Calculated properties

1. ordered In$_{0.25}$Ga$_{0.5}$Al$_{0.25}$P$_{0.5}$As$_{0.5}$ [#6]: rev-vdW-DF2 mixing enthalpy with respect to Pm Ga$_{3}$AlP$_{2}$As$_{2}$ and Pm In$_{3}$AlP$_{2}$As$_{2}$ 20.47 meV atom⁻¹